With r2SCAN+U, we obtain for Li4MnCl6F [I-4m2] a conduction-band density-of-states effective mass of 1.0 m_e, an effective density of states at the conduction band edge at 300 K of 2.6e+19 cm⁻³, a spin splitting between the conduction band edges of 2.91 eV, an effective hole mass of 2.2 m_e, a m*_DOS,h of 1.6 m_e and a valence band effective density of states Nv at 300 K of 4.9e+19 cm⁻³.

With r2SCAN, we obtain for TiNbGa [P63/mmc] (remark: metallic, and in good metals electrons carry most of the heat) a κe (Wiedemann–Franz, 300 K) of 27 W m-1 K-1, a Pugh's ductility index (B/G) of 1.77, a longitudinal acoustic velocity of 6.14 km s⁻¹, a transverse acoustic velocity of 3.49 km s⁻¹, an average acoustic velocity of 3.87 km s⁻¹, a characteristic Debye temperature Θ of 455 K and a minimum phonon thermal conductivity of 1.1 W m-1 K-1.